DFT results

ordered Sn<sub>0.75</sub>Ge<sub>0.25</sub>O<sub>2</sub> in #71, biaxial ε<sub>∥</sub> = +1.5%, (100) plane | PBEsol | calculated smallest direct gap: 0.779 eV
CO<sub>4</sub>Si in #4 | PBEsol | calculated smallest direct gap: 6.576 eV